First-principles data

Co3Al4 (I4/mmm), +0.75% biaxial strain in the (001) plane | rVV10 | net magnetization 0.38 Bohr magnetons per atom
Bi4SSe5 (C2/m) | DFT-PBEsol (remark: doubtful: the gap is so narrow that the bands may be crossed or inverted) | calculated VBM–CBM gap 0.10 eV
Ti2ZrGeO8 (I-42m, tetragonal) | MACE-MPA-0 (machine-learned potential) | ΔH_f -2.85 eV per atom
Sc5Hf3N8 (R-3m, rhombohedral) | DFT-HSE06 | ΔH_f -2.04 eV per atom
ReW3S7Te (P3m1, trigonal) | r2SCAN+D3(BJ) (remark: doubtful) | electronic density of states near the Fermi level (within about 0.4 eV) 0.275 states/eV per atom | spin polarization near E_F 19.23 % | largest atomic spin magnetic moment 0.446 μ_B
CuHg2AlTe4 (Pmn21), -2% uniaxial strain along [100] | DFT-r2SCAN | median optical transition energy 3.535 eV | strain energy per atom 2.125 meV per atom | uniaxial tensile stress (negative in compression) -1.072 GPa
Pd8TeS (P-4, tetragonal), sheared by +1.5% between the [110] and [001] axes | vdW-DF | electronic density of states near the Fermi level (within about 0.2 eV) 0.481 states/eV per atom
Pt2PdNi4 (R3m, rhombohedral), nonmagnetic calculation | DFT-r2SCAN (remark: doubtful: it includes the strain energy of another functional's geometry) | relative energy E_rel (FM-initialized state taken as zero) 169.2 meV per Ni atom